When Li₂Ga₂TeSe₃ [Fmm2] is calculated with PET-OMat-S (machine-learned potential), the speed of sound (shear waves, polycrystal) is 2.014 km/s and the Debye temperature (elastic) is 228.0 K.
We ran DFT-PBEsol on the (11-20) surface of RhCo [R-3m] (7.8 Å film) and found that its surface energy is 2.6 J m-2.